Simulation summary

Within r²SCAN+rVV10, one neon atom on suspended defect-free monolayer 1H-MoTe2 is found to have a ZPE correction (permeation TS minus free-gas reference) of 0.044 eV.